Calculated properties

zinc-blende InSb, B(In) center, with the pure elements as reservoirs
functional: rev-vdW-DF2 with HSE06 band edges
remark: an unsure finite-size correction; not checked against measurements
ΔH_f (E_F = E_VBM + E_g/2): 1.76 eV
equilibrium charge state for a mid-gap Fermi level: 0.00 e

AlN(10-10), with one NH2 on each top Al and one H on each top N, after replacing 2.2 NH2 per nm² by F, reaction NH2(surface) + HF(g) → F(surface) + NH3(g), 0.93 nm² cell
functional: HSE06//r2SCAN+rVV10
remark: not checked against measurements
average reaction energy from zero to this coverage: -1.48 eV
average ΔE of reaction over the coverage range from 1.1 per nm² to the present coverage: -1.49 eV

Si-rich hydrogenated amorphous silicon nitride (a-SiN:H, 13 at.% H, Si₅₂N₅₆H₁₆ supercell), reaction Si-H + HF → Si-F + H2 of one molecule with one Si-H bond, at one 1.49 Å bond picked for a low transition state, with the attacked Si bonded to 1 H, 2 N and 1 Si, and the leaving H to 1 Si
functional: r2SCAN+rVV10
remark: the glass is a bond-switching model
computed Γ-point band gap of the cell before the molecule is introduced: 2.65 eV
computed reactant-state energy gap of the cell at the Gamma point (molecule alongside): 2.63 eV
computed supercell bandgap at the Γ point in the transition state: 2.66 eV
computed Γ-point band gap of the product supercell: 2.65 eV

interstitial C impurity at an asymmetric Σ27 grain boundary in fcc Cu, (1 4̄ 1)/(1̄1 4̄ 5), misorientation 35.4°, site ranked 59 of 65 from the most stable by a learned potential, 1.23 solute atoms per nm²
functional: r²SCAN
minimum C-Cu distance: 1.90 Å
C solute Bader net charge: -1.01 e
Voronoi polyhedron volume of the C impurity: 7.0 Å3

HCl/θ-TaN(0001) with a full monolayer of NH on the next-layer N positions, coverage 1.12 per nm², reacted: split into Cl (unbound) and H (on N), 1 Cl-H bond opened
functional: rev-vdW-DF2
remark: not checked against measurements; an idealized termination; other products may be lower
reactive chemisorption energy, gas-phase reference (negative = exothermic): -0.45 eV

gas-phase reaction Mo(MeCp)(CO)2(NO) + H2 → MoH(CO)2(NO) + MeCpH
functional: r2SCAN-D4//PBE0-D3(BJ)
remark: not checked against measurements; the saddle lies below the separated products; oxidative addition wasn't searched
enthalpy of activation at 298 K (one step, relative to separated reactants): 213.8 kJ mol⁻¹

aniline adsorbed on β-Si3N4(0001) with 6.0 OH and 6.0 NH per nm², coverage 0.67 per nm², intact
functional: RPA+rSE@PBEsol//r2SCAN+rVV10
remark: not checked against measurements; the surface is metastable, as it has a lower form
adsorbate binding energy E_b (more negative = stronger binding): -0.69 eV

neutral loss of O₂CH on electron ionization of gaseous Co(O₂CH)₂ (products: Co(O₂CH)⁺ + O₂CH + 2 e⁻)
functional: PBE0-D3(BJ)//ωB97X-D3(BJ)
remark: not checked against measurements
thermochemical threshold at 0 K: 12.26 eV

Ru(0001)-(2×2) with 0.25 ML of O in hcp sites, surface O atom (bonded to 3 Ru, and to Mo of the adsorbate; 0.2 Å above the adsorbate-free surface's top heavy atom) beside reacted Mo(C6H6)2 (split into C6H6Mo (on O and Ru) and C6H6 (with no bond to the surface)), coverage 0.99 per nm²
functional: RPBE ΔSCF on r2SCAN+rVV10 geometries
remark: its lab check passed, but had no case like this; other products may be lower
binding energy of the O 1s photoemission line (zero at the Fermi level, calibrated using one measured line): 530.80 eV

one As atom filling a single Mo vacancy 3.1 Å beneath the Si-terminated (112) facet of tetragonal-phase MoSi₂, As relaxes off the site
functional: r2SCAN+rVV10 on rescaled rev-vdW-DF2 geometries
remark: the same calculation in rev-vdW-DF2 missed its lab check on pure metals
reaction energy of As-for-Mo substitution by AsH₃ gas, with 3/2 H₂(g) and solid Mo as by-products: 3.98 eV
segregation energy relative to the equivalent site 5.0 Å below the surface (negative if this site is favored): -0.91 eV

gas-phase abstraction reaction of H atoms with SiH(CH₃)₃ to give Si(CH₃)₃ and H₂
functional: ωB97X-D3(BJ)
d(H–H) of the new bond in the second product: 0.76 Å
Mayer bond order (MBO) of the H–H bond formed in the second product: 1.00

Σ99 (771)[1-10] symmetric tilt grain boundary in diamond-cubic Ge
functional: PBEsol
remark: not checked against measurements; a lower structure may exist; may depend on the cell's size
interfacial work of separation: 1.81 J/m^2

interstitial O in amorphous In-Ga-Zn oxide (In:Ga:Zn = 4:1:1), at a site where it rests at charge 0 as a peroxide ion, with O bonded to In at 2.12 Å, Ga at 2.18 Å, and O bonded to Zn at 1.97 Å, In at 2.12 Å
functional: DD-PBE0
remark: a learned potential made the glass; not checked against measurements, and a related check on crystals missed; one site in one model; includes a lasting rearrangement of the glass
transition level (0/2−) below E_c: 1.43 eV
transition level (0/2−) above E_v: 1.54 eV

2-atom Al cluster on bare NiSi(010), in the setting Pnma, whose b is the shortest axis, lowest form found, including any reaction with the surface
functional: r2SCAN+rVV10
remark: may include a change of the surface itself; it reacts with the surface, and a lower structure may well be missing; the thin slab distorts; the surface is metastable, as it has a lower form
shortest Al-Al internuclear distance in the cluster: 3.12 Å
minimum distance to surface Ni atoms: 2.35 Å
cluster net charge from Bader analysis: 3.06 e
Hirshfeld net spin population N↑ − N↓ of the cluster: 0.0 Bohr magnetons
adhesion energy of the cluster to the support, without cluster relaxation energy (positive = attractive): 7.41 eV

clean (0001) facet of Co, reaction [C6H5N]H* + Hf(NMe2)4 → [C6H5N]Hf(NMe2)3* + HNMe2 (Hf(NMe2)4 = tetrakis(dimethylamido)hafnium) at a full inhibitor layer of aniline (bound by aniline → C6H6N* + ½ H2; 2.0 per nm²), 1.47 nm² cell
functional: optB88-vdW//r2SCAN+rVV10
remark: not checked against measurements; an unconfirmed saddle
ΔE_TS (vs. separated reactants): -0.43 eV
energy barrier with respect to the adsorbed state: 0.86 eV

FeB-type HfSi in Pnma
functional: LAK
remark: not checked against measurements
ballistic conductance per unit area across the (111) plane: 0.240 ×10¹⁵ S/m²
average Sharvin conductance per unit area over all plane orientations: 0.234 ×10¹⁵ S/m²

fluorine-doped SnO₂ (P42/mnm) with [F_O] = 5.7×10²⁰ cm⁻³ (1.04% of that sublattice), periodic array of neutral dopants, at the undoped r2SCAN lattice, no spin-orbit coupling
functional: LAK on r2SCAN geometries
remark: not checked against measurements
impurity scattering potential for electrons (rms matrix element times cell volume) at q = 0.57 Å⁻¹ and 1.07 eV from the conduction band edge: 79 eV Å³

low-density amorphous structure of InGaZnO₄ at 5.53 grams per cubic centimetre, O atom (bonded to 1 In and 3 Zn at 1.92 to 2.15 Å), defect-free, quenched sample 7
functional: r2SCAN with semicore states
remark: such values missed their lab check; a learned potential made the glass
¹⁷O C_Q: -1.97 MHz

hafnium-doped wurtzite GaN (6.25% of the cation sites) with 2.08% compensating cation vacancies, stress-free, one quasi-random Ga44Hf3N48 cell
functional: r2SCAN+rVV10
remark: not checked against measurements
k_t^2: 2.4 %

clean C54-TiSi₂(001), reaction Hf(NMe2)4 → C8H23HfN4* + H* (by C-H scission; Hf(NMe2)4 = tetrakis(dimethylamido)hafnium) at a full inhibitor layer of bis(dimethylamino)dimethylsilane (bound by SiMe2(NMe2)2 → SiC4H12N* + C2H6N*; 1.3 per nm²), 1.57 nm² cell, gas at 10 Pa
functional: transition-state theory on optB88-vdW//r2SCAN+rVV10
remark: not checked against measurements; a product has no bond to the surface, and might desorb; assumes that the H is carried off; the slab has a lower form; with estimated vibrations
log10 of the site-normalized net reaction rate in s⁻¹ at 150 °C, with competing channels neglected: -15.9
log10 of the site-normalized net reaction rate in s⁻¹ at 250 °C, with competing channels neglected: -14.2
log10 of the site-normalized net reaction rate in s⁻¹ at 350 °C, with competing channels neglected: -13.1

Si2N2O in Cmc21, vacancy of N, charge 0, spin 1/2, about C1 symmetry, nucleus: Si with 1 O at 1.63 Å and 2 N at 1.72 to 1.75 Å, 3.22 Å from the atom with the most spin
functional: r2SCAN on HSE06 geometries
remark: a lower, rearranged state exists; the state is in doubt
spin density integrated over the atom's Voronoi cell: 0.171 electrons

amorphous Al₂O₃ bearing 7.2 OH groups per square nanometer, Si atom (in C3H7Cl2Si; bonded to C and 2 Cl, and to O of the surface) of reacted Si(nPr)Cl3 (split into C3H7Cl2Si (on O) and Cl (with no bond to the surface)), coverage 0.90 per nm²
functional: PBEsol ΔSCF on r2SCAN+rVV10 geometries
remark: its lab check passed, but had no case like this; one small patch, and a learned potential made the glass; the surface is metastable, as it has a lower form; other products may be lower
E_B(Si 2p3/2) (adsorbate-free surface E_vac = 0, calibrated to one experimental line): 107.82 eV

Si(100)-(2×1):H with one H bonded to each Si of every dimer, band of the bend of SiH bonded to three Si (8 modes per cell) at the reacting site before the step Si-H* + RuCp2 → Si-Ru(C5H5)* + CpH, 1.2 nm² cell
functional: r2SCAN+rVV10
remark: not checked against measurements; this method's intensities are noisy on Si and Ge, and weak ones by twofold or more
infrared band strength per cell for out-of-plane polarisation: 1.5 km/mol

SiC in P6₃mc, (101̄0) Holt-type IDB, after sliding sideways from the ideal structure, repeated every 30 Å
functional: r²SCAN
remark: not checked against measurements; a shift away from the gap comes only from the repetition
computed decrease in band gap: 0.655 eV
valence-band offset relative to the perfect crystal (positive when the edge is higher): 0.660 eV
ΔE_c relative to the perfect crystal (positive = higher in energy): 0.005 eV

Si-terminated IrSi(011) with subsurface interstitial O, axes b < a < c, 1.3 O atoms/nm², most stable site up to 2.15 Å deep
functional: BEEF-vdW on rescaled rev-vdW-DF2 geometries
remark: the same calculation in rev-vdW-DF2 missed its lab check on pure metals
E_abs (O reference: H₂O(g) − H₂(g), exothermic if < 0): 2.06 eV
relative energy (on-surface oxygen taken as zero): 1.97 eV

a-In-Zn-O (cation ratio In:Zn = 1:3), O atom (bonded to 4 Zn; 3.68 Å from the defect) at interstitial H (charge -1; as H on metal; nearest metals Zn at 1.7 Å, Zn at 1.8 Å, In at 2.7 Å, Zn at 2.7 Å and Zn at 2.9 Å)
functional: LAK on r2SCAN geometries
remark: such values missed their lab check; a learned potential made the glass; usually not the lowest form at this charge
¹⁷O C_Q: 3.06 MHz

freestanding (001)-oriented monoclinic ZrO₂ (P21/c) thin film with a thickness of 5 cation layers, bare
functional: HSE06 on r2SCAN+rVV10 geometries
remark: not checked against measurements; the k-mesh can miss a band edge
EA (bulk band edge, mean of both faces): 3.10 eV

unsupported (001) nanosheet comprising 6 cationic layers of orthorhombic Pca21-HfO₂, polar axis c, 1×2 cell, with 2 × (OH⁻ added on the positive face and H⁺ added on the negative face), doped with 1 N for O and 1 F for O per 52 Å² cell, dopants in the outermost cation layer at the polarization's positive face
functional: one-shot HSE06 on r2SCAN+rVV10 orbitals and geometries
remark: not checked against measurements; includes a lasting rearrangement of the host
solution energy (taking up HF and NH3 and giving off H2O): 0.596 eV per N

AlF₃ + HI → AlF₂I + HF (gas-phase protonolysis)
functional: ωB97X-D3(BJ)
d(Al–I) of the new bond in the first product: 2.41 Å
Mayer bond order (MBO) of the newly formed Al–I bond in the first product: 1.28
first product's Hirshfeld charge on aluminum: 0.67 e
r_H–F (new bond in product 2): 0.93 Å
BO_Mayer(H–F) of the new bond in product 2: 0.97

rhombohedral AlLaO₃, Ptᵢ center
functional: r²SCAN
Bader charge of the Pt atom in charge state +3: 0.88 e
Bader charge of the Pt atom in charge state +2: 0.77 e
Bader charge of the Pt atom in charge state 0: -0.20 e

gaseous FeCp(SiH3)(CO)2, name: dicarbonyl(cyclopentadienyl)(silyl)iron
functional: ωB97X-D3(BJ)
Hirshfeld charge of the iron atom: -0.03 e
sum of Hirshfeld atomic charges over the C5H5 ligand: 0.15 e
Hirshfeld charge on SiH3: -0.11 e
Hirshfeld charge per carbonyl ligand: -0.01 e

the reaction SiClN(C(CH3)(NCH3))(CH3)* → SiN(C(CH3)(NCH3))(CH3)* + Cl* on Co/Si-terminated CoSi(100)
functional: rev-vdW-DF2
remark: not checked against measurements
reaction energy relative to isolated adsorbed species, without coadsorbate interactions: 0.18 eV